DFT results

| Compound | System | Functional | Remark | Quadrupole coupling C_Q of ¹⁷O [MHz] | Field-gradient asymmetry η |
|---|---|---|---|---|---|
| low-density a-InGaZnO4 (ρ = 5.24 g/cm³) | O atom (bonded to 2 In and 2 Zn; 2.68 Å from the defect) at an O vacancy holding one H (charge -1; as H on metal; the missing O was bonded to 1 In, 1 Ga and 1 Zn; nearest metals In at 1.5 Å, Ga at 1.7 Å, Zn at 1.9 Å, Zn at 3.4 Å and Zn at 3.4 Å) | DFT (r2SCAN) | such values missed their lab check; a learned potential made the glass; metals trap two of the electrons, and in HSE06 such forms are almost never as stable as charge +1 | 1.78 | 0.73 |